Simulation summary

compound & system & method & remark & ⁷¹Ga quadrupole coupling constant (C_Q) [MHz] \\
\hline
low-density amorphous InGaZnO$_{4}$ (5.24 g/cm³) & Ga atom (bonded to 4 O; 2.88 Å from the defect) at interstitial H (charge -1; as a hydroxyl; nearest metals Zn at 2.4 Å, Ga at 2.6 Å, In at 2.6 Å, In at 2.7 Å and Ga at 2.9 Å) & LAK on r2SCAN geometries & such values missed their lab check; a learned potential made the glass; metals trap two of the electrons, and in HSE06 such forms are almost never as stable as charge +1; the sign means little, as η is near 1 & 12.4 \\